- AlFe3Si2 (space group P4/mmm, no. 123): r²SCAN density 6.60 g/cm³, energy above competing phases 18 meV/atom, cohesive energy 4.76 eV/atom, states at Fermi level 0.52 per eV per atom